First-principles data

formula  symmetry  functional  atomic volume [Å3/atom]
CeZnSiH  P3m1  DFT (r2SCAN)  16.5
Ba3Pt2Zn9  Immm  DFT (r2SCAN)  22.4
Y2ZrZn6  P6/mmm  DFT (r2SCAN)  18.8
RhCuAl2  Cmme  DFT (r2SCAN)  13.2
CsRuOsO6  Imma  DFT (r2SCAN)  14.5
AgSbSe  Pnma  r2SCAN+rVV10  28.9
HfRh4Zn2Ge  P4/mmm  DFT (r2SCAN)  14.2
Mg4Cu2Ga5  P2/m  DFT (r2SCAN)  17.0